Calculated properties

| compound | space group | case | lab value | method | result |
|---|---|---|---|---|---|
| elemental barium-I | - | +3% (001) biaxial strain | unstrained Ba (Im-3m): density 3.594 g/cm³ (at STP) | r2SCAN meta-GGA | crystal density 3.386 g/cm³; average nearest-neighbor distance 4.442 Å; shortest center-to-vertex distance in the Ba coordination polyhedron 4.442 Å; longest Ba–X distance (X = first-shell neighbor) 4.442 Å; strain perpendicular to the (001) plane -2.529 % |
| PbZn<sub>3</sub>STe<sub>3</sub> | #160 | - | - | r2SCAN meta-GGA | crystal density 5.724 g/cm³; average nearest-neighbor distance 2.597 Å; a-axis length 4.228 Å; c 45.99 Å; mean bond length between the Pb site and its 4 nearest neighbours 3.123 Å |
| K2SnH6 | Fm-3m | - | - | HSE06 hybrid DFT | crystal density 2.370 g/cm³; average nearest-neighbor distance 2.106 Å; a-axis length 8.285 Å; mean bond length between the Sn site and its 6 nearest neighbours 1.868 Å |
| Bi<sub>2</sub>As<sub>3</sub>P<sub>3</sub>S<sub>12</sub> | #6 | - | - | r2SCAN+D3(BJ) | crystal density 4.169 g/cm³; average nearest-neighbor distance 2.318 Å; a-axis length 11.30 Å; length of lattice vector b 3.599 Å; c 11.41 Å; conventional unit-cell parameter β 105.8 ° |
| nickel thioindate | #12 | - | NiIn2S4 (spinel, Fd-3m): density 4.71 g/cm³ (298 K) | rVV10 | crystal density 4.295 g/cm³; average nearest-neighbor distance 2.477 Å; a-axis length 6.672 Å; length of lattice vector b 3.849 Å; c 12.54 Å; conventional unit-cell parameter β 90.19 ° |
| MgGa<sub>2</sub>Te<sub>3</sub>Se | #1 | - | - | r2SCAN meta-GGA | crystal density 4.804 g/cm³; average nearest-neighbor distance 2.546 Å; a-axis length 6.083 Å; length of lattice vector b 6.155 Å; c 7.162 Å; mean bond length between the Te site and its 3 nearest neighbours 2.692 Å |
| lithium gallium diselenide | #156 | - | LiGaSe2 (Pna21): density 4.24 g/cm³ (single crystal, calculated from X-ray cell) | r2SCAN meta-GGA | crystal density 4.176 g/cm³; average nearest-neighbor distance 2.376 Å; a-axis length 3.995 Å; c 6.748 Å; mean bond length between the Li site and its 4 nearest neighbours 2.483 Å |
| ScInOSe<sub>2</sub> | #129 | - | - | r2SCAN meta-GGA | crystal density 5.364 g/cm³; average nearest-neighbor distance 2.412 Å; a-axis length 3.668 Å; c 15.36 Å; mean bond length between the Sc site and its 4 nearest neighbours 2.095 Å |
| copper antimonide CuSb | #225 | - | - | r2SCAN meta-GGA | crystal density 7.889 g/cm³; average nearest-neighbor distance 2.692 Å; a-axis length 5.383 Å; mean bond length between the Cu site and its 6 nearest neighbours 2.692 Å |
| Fe-Co-Mg compound FeCo<sub>2</sub>Mg<sub>4</sub> | #139 | - | - | GGA-PBEsol | crystal density 4.047 g/cm³; average nearest-neighbor distance 2.625 Å; a-axis length 5.944 Å; c 6.293 Å; mean bond length between the Mg site and its 6 nearest neighbours 2.625 Å |
| chromium iron silicide CrFe<sub>2</sub>Si | #139 | - | - | GGA-PBEsol | crystal density 7.551 g/cm³; average nearest-neighbor distance 2.395 Å; average bond length from Cr to its 8 closest atoms 2.395 Å |
| AgAsSe | #164 | - | - | r2SCAN meta-GGA | crystal density 5.622 g/cm³; average nearest-neighbor distance 2.480 Å; a-axis length 4.110 Å; c 10.57 Å; mean bond length between the Ag site and its 4 nearest neighbours 2.575 Å |
| plumbic oxide | #12 | - | PbO2 (plattnerite (tetragonal, C4), P42/mnm): density 9.643 g/cm³ | r2SCAN meta-GGA | crystal density 9.010 g/cm³; average nearest-neighbor distance 2.164 Å; a-axis length 15.58 Å; length of lattice vector b 3.396 Å; c 5.018 Å; conventional unit-cell parameter β 95.14 ° |
| magnesium mercury cadmium sulfide MgHg<sub>2</sub>Cd<sub>2</sub>S<sub>5</sub> | #44 | - | - | HSE06 hybrid DFT | crystal density 5.367 g/cm³; average nearest-neighbor distance 2.525 Å; a-axis length 4.147 Å; length of lattice vector b 4.149 Å; c 29.16 Å; mean bond length between the Cd site and its 4 nearest neighbours 2.547 Å |
| Sr-Ag-Hg compound Sr<sub>2</sub>AgHg | #38 | - | - | r2SCAN meta-GGA | crystal density 6.173 g/cm³; average nearest-neighbor distance 3.196 Å; a-axis length 4.917 Å; length of lattice vector b 4.385 Å; c 12.07 Å; mean bond length between the Hg site and its 2 nearest neighbours 3.016 Å |
| Hf-Ir-In compound HfIr<sub>2</sub>In | #123 | - | - | r2SCAN meta-GGA | crystal density 16.63 g/cm³; average nearest-neighbor distance 2.821 Å; a-axis length 4.315 Å; c 3.635 Å; mean bond length between the Hf site and its 12 nearest neighbours 2.898 Å |
| MgZr2Ir3 | P4/mmm | - | - | r2SCAN meta-GGA | crystal density 12.76 g/cm³; average nearest-neighbor distance 2.787 Å; a-axis length 3.323 Å; c 9.233 Å; mean bond length between the Zr site and its 12 nearest neighbours 2.950 Å |
| cobalt monoboride | #187 | - | CoB (Pnma): density 7.25 g/cm³ (291 K) | r2SCAN meta-GGA | crystal density 7.076 g/cm³; average nearest-neighbor distance 2.021 Å; a-axis length 2.748 Å; c 2.503 Å; mean bond length between the Co site and its 6 nearest neighbours 2.021 Å |
| Sr<sub>5</sub>SeS<sub>3</sub>Te | #8 | - | - | r2SCAN meta-GGA | crystal density 4.064 g/cm³; average nearest-neighbor distance 3.015 Å; a-axis length 13.89 Å; length of lattice vector b 6.260 Å; c 9.833 Å; conventional unit-cell parameter β 134.9 ° |
| Rh-Ni-Ag compound RhNi<sub>2</sub>Ag<sub>3</sub> | #123 | - | - | r2SCAN meta-GGA | crystal density 10.47 g/cm³; average nearest-neighbor distance 2.688 Å; a-axis length 2.709 Å; c 11.76 Å; mean bond length between the Ag site and its 14 nearest neighbours 2.881 Å |
| Zr<sub>2</sub>CN<sub>4</sub> | #164 | - | - | r2SCAN meta-GGA | crystal density 4.724 g/cm³; average nearest-neighbor distance 1.730 Å; a-axis length 3.552 Å; c 8.057 Å; mean bond length between the Zr site and its 4 nearest neighbours 2.125 Å |
| Ba<sub>2</sub>Ca<sub>2</sub>P<sub>2</sub>O | #139 | - | - | r2SCAN meta-GGA | crystal density 3.985 g/cm³; average nearest-neighbor distance 2.697 Å; a-axis length 4.646 Å; c 16.71 Å; mean bond length between the P site and its 9 nearest neighbours 3.265 Å |
| Nb<sub>3</sub>AsP<sub>2</sub> | #187 | - | - | r2SCAN meta-GGA | crystal density 6.959 g/cm³; average nearest-neighbor distance 2.556 Å; a-axis length 3.363 Å; c 10.12 Å; mean bond length between the Nb site and its 6 nearest neighbours 2.573 Å |
| CaMg2ZnBi2N6 | P1 | - | - | r2SCAN meta-GGA | crystal density 5.999 g/cm³; average nearest-neighbor distance 2.087 Å; a-axis length 5.557 Å; length of lattice vector b 6.116 Å; c 6.150 Å; average bond length from Mg to its 4 closest atoms 2.097 Å |